Simulation summary

Q: What does Boltzmann equation in r²SCAN give for CdV2O6 (space group C2/m) (temperature: 300)?
A: The isotropic average of the lattice thermal conductivity tensor at 300 K (Boltzmann transport, r2SCAN meta-GGA) is 3.74 W m-1 K-1, the worst-direction phonon thermal conductivity kph at 300 K (Boltzmann transport, r2SCAN) is 1.83 W m-1 K-1, the ratio of maximum to minimum directional lattice thermal conductivity at 300 K from the Boltzmann transport equation with the r2SCAN functional is 3.39, the mean relative phonon linewidth at 300 K (BTE, r2SCAN) is 3.49 % and the relative coherence contribution to the lattice thermal conductivity at 300 K (BTE, r2SCAN) is 10.11 %.

Q: What does r²SCAN+rVV10 give for CdSn2I6 (space group R-3)?
A: The bulk modulus B0 is 16 GPa.

Task: estimate the r²SCAN+rVV10 result for rutile-type ZrO2.
Answer: net spin moment 0.00 μB per atom

Q: What does r2SCAN give for Ag5Zn3Al3 (space group R3m)?
A: The transport spin polarization (negative if minority spins dominate) is 0.00 %, the minimum plasma energy ħω_p over all directions is 5.95 eV, the ħω_p (largest principal component) is 6.46 eV, the resistivity scaling figure of merit ρ0 × λ is 14.4 10⁻¹⁶ Ω m², the best-axis ρλ product is 13.6 10⁻¹⁶ Ω m² and the resistivity–mean free path product along the least favorable axis is 16.1 10⁻¹⁶ Ω m².

Task: estimate the r²SCAN+rVV10 result for Na2MgBi2 (space group P4/nmm).
Answer: volume 29.0 Å³ per atom

Task: estimate the strained cells' stresses (r²SCAN+rVV10) result for ordered HgW1.5Mo0.5Se3S (space group P-3m1) (temperature: 600, bands: hse06, carriers: electrons, doping: 19).
Answer: longitudinal elastic stiffness given to AMSET 82 GPa

Q: What does HSE06 give for SiP (space group P63/mmc)?
A: The smallest HSE06 direct gap between the first and second conduction bands near the band edge (up to 5 eV) is 0.00 eV and the limited electron density-of-states effective mass (HSE06) is 2.26 mₑ.

Q: What does Boltzmann equation in the hybrid HSE06 give for CrRhF6 (space group R-3) (temperature: 300) (remark: without scattering by spins)?
A: The HSE06 lattice thermal conductivity κ_lat at 300 K, averaged over x, y and z is 19.4 W m-1 K-1, the κL along the lowest-κ direction at 300 K (HSE06, BTE) is 16.48 W m-1 K-1 and the HSE06 Boltzmann-transport lattice thermal conductivity anisotropy (highest/lowest direction) at 300 K is 1.54.

Task: estimate the r²SCAN+rVV10 result for GeS2 (space group P-4m2) (temperature: 300).
Answer: c-axis lattice thermal conductivity at 300 K from the Boltzmann transport equation with r2SCAN 1.64 W m-1 K-1

Q: What does r2SCAN give for Al7B18 (space group R-3m)?
A: The shear modulus is 117 GPa and the modulus of elasticity in tension is 290 GPa.

Q: What does r2SCAN give for NaAg3Sc4S8 (space group R-3m)?
A: The ΔEf is -1.55 eV/atom.

Q: What does r2SCAN give for CsLa2AgHgTe5 (space group P21/c)?
A: The ΔEf is -1.22 eV/atom.

Task: estimate the r²SCAN+rVV10 result for ordered GaSb0.75As0.25 (space group P-43m).
Answer: shear modulus 37 GPa and modulus of elasticity in tension 92 GPa

Task: estimate the r2SCAN result for skutterudite Sn3Ir2Te3.
Answer: shear modulus 58 GPa and modulus of elasticity in tension 144 GPa

Q: What does r²SCAN+rVV10 give for KSe2 (space group Cmc21)?
A: The D_calc is 3.57 g/cm^3, the decomposition energy ΔEd (compound minus competing phases) is 47 meV per atom and the cohesion energy is 2.87 eV/atom.

Task: estimate the Boltzmann equation in PET-OMat, on a structure that the potential relaxed and DFT didn't result for Fe4B6O13 (space group I-43m) (temperature: 300).
Answer: mean lattice thermal conductivity κL at 300 K (BTE, machine learning potential) 16.50 W m-1 K-1, maximum directional lattice thermal conductivity κ_lat at T = 300 K (BTE with MLIP force constants) 16.50 W m-1 K-1, smallest principal value of the MLIP-based BTE lattice thermal conductivity tensor at 300 K 16.50 W m-1 K-1, ratio of κL along the most conductive direction to that along the least conductive at 300 K (Boltzmann transport, ML interatomic potential) 1.00, direction-averaged LTC in the isotopically pure limit at 300 K (MLP-based phonon BTE) 16.64 W m-1 K-1 and mean relative phonon linewidth at 300 K (BTE, machine-learning potential) 0.98 %

Q: What does HSE06 give for Cr2SiO5 (space group P-1)?
A: The computed band gap is 4.39 eV.

Task: estimate the r2SCAN result for ordered Sc0.5Ga0.5N (space group Pna21).
Answer: net spin moment 0.00 μB per atom

Q: What does DD-r²SCANH with spin-orbit coupling give for SrWSiN4 (space group Pca21)?
A: The computed band gap is 4.51 eV.

Q: What does Boltzmann equation in r²SCAN give for La3Au3Bi4 (space group I-43d) (temperature: 300)?
A: The isotropic average of the lattice thermal conductivity tensor at 300 K (Boltzmann transport, r2SCAN meta-GGA) is 1.32 W m-1 K-1, the worst-direction phonon thermal conductivity kph at 300 K (Boltzmann transport, r2SCAN) is 1.32 W m-1 K-1, the ratio of maximum to minimum directional lattice thermal conductivity at 300 K from the Boltzmann transport equation with the r2SCAN functional is 1.00, the mean relative phonon linewidth at 300 K (BTE, r2SCAN) is 1.65 % and the relative coherence contribution to the lattice thermal conductivity at 300 K (BTE, r2SCAN) is 9.31 %.

Task: estimate the strained cells' stresses (r²SCAN+rVV10) result for ordered Mg3As1.5P0.5 (space group P42/nmc).
Answer: longitudinal elastic stiffness given to AMSET 90 GPa

Task: estimate the r2SCAN result for AuScO2 (space group R-3m).
Answer: computed direct gap Eg^dir 2.28 eV

Task: estimate the r²SCAN+U result for monoclinic Li2TiO3.
Answer: D_calc 3.44 g/cm^3 and decomposition energy ΔEd (compound minus competing phases) -55 meV per atom
In the lab, Li2TiO3 (C2/c) shows a density of 3.413 g/cm³ (β, ceramic, biphasic sample, nominal 20 mol% Li2TiO3 in Li4SiO4, XRD Rietveld refinement).

Task: estimate the r²SCAN's bands fitted to HSE06's (with spin-orbit coupling) result for cubic Mg2Ge (temperature: 600, bands: hse06, carriers: electrons, doping: 19).
Answer: bandgap of the input band structure (HSE06 with SOC) 0.44 eV